Simulation summary

Within HSE06 on r2SCAN geometries, an O atom (neighbours Ga at 1.85 Å (which has 4 O), Ga at 1.88 Å (5 O), In at 2.27 Å (4 O); 2.61 Å from the defect) at an O vacancy (charge +1; the missing O was bonded to 2 In, 1 Ga and 1 Zn; nearest metals In at 2.0 Å, Zn at 2.2 Å, Ga at 2.3 Å, In at 2.8 Å and Zn at 3.2 Å) in InGaZnO4 in the amorphous state (remark: not checked against measurements; a learned potential made the glass; it may ionize in a larger cell; this form is never the stable one in HSE06) is found to have a Fermi contact coupling A_iso of ¹⁷O of -86.0 MHz, a ¹⁷O HFC tensor principal value of least magnitude of -79.3 MHz, a ¹⁷O hyperfine coupling Ayy (intermediate-magnitude principal value) of -79.7 MHz and a largest-magnitude ¹⁷O A-tensor principal component of -99.1 MHz.